First-principles data

## thorium germanide (Th2Ge) (space group I4/mcm, No. 140)
r2SCAN+rVV10 results
formation energy: -0.64 eV atom⁻¹

## PdGeSb (space group Pbca)
r2SCAN+rVV10 results
formation energy: -0.30 eV atom⁻¹

## MnRuSn4 (space group I422)
DFT-r2SCAN results
formation energy: -0.07 eV atom⁻¹

## strontium thulium oxide (SrTm2O4) (space group Pnma, No. 62)
DFT-r2SCAN results
formation energy: -3.74 eV atom⁻¹

## CuAlP2Se6 (space group R3, No. 146)
HSE06+D3 results
formation energy: -0.39 eV atom⁻¹

## platinum gallium oxide (PtGaO4) (space group I41md, No. 109)
DFT-r2SCAN results
formation energy: -1.15 eV atom⁻¹

## C40 chromium disilicide
DFT (LDA) results
formation energy: -0.46 eV atom⁻¹
measured: formation enthalpy = -23.1 kcal/mol (298 K)

## alpha-tantalum hemicarbide
DFT-PBEsol results
formation energy: -0.66 eV atom⁻¹
measured: formation enthalpy = -48.5 kcal/mol, or -0.701 eV/atom (298 K)

## V5Se8 (space group C2/m)
revTPSS results
formation energy: -0.79 eV atom⁻¹

## bismuth nickel oxide (BiNiO4) (space group I41md, No. 109)
DFT-r2SCAN results
formation energy: -0.90 eV atom⁻¹

## calcium gallium nitride (CaGaN) (space group P4/nmm, No. 129)
DFT-PBEsol results
formation energy: -0.80 eV atom⁻¹

## Cu8Ge7SiO8N8 (space group Cm)
r2SCANh results
formation energy: -0.76 eV atom⁻¹

## Bi7PtSb24Se48 (space group P1, No. 1)
r2SCAN+rVV10 results
formation energy: -0.29 eV atom⁻¹

## scandium iridium germanide (ScIrGe) (space group Pnma, No. 62)
r2SCAN+rVV10 results
formation energy: -1.05 eV atom⁻¹

## mercury molybdenum oxide (Hg2Mo2O7) (space group P-1, No. 2)
DFT-r2SCAN results
formation energy: -1.64 eV atom⁻¹

## β-GaS (space group P63/mmc)
r2SCAN+D4 results
formation energy: -0.78 eV atom⁻¹
measured: formation enthalpy = -209.3 kJ/mol (298 K)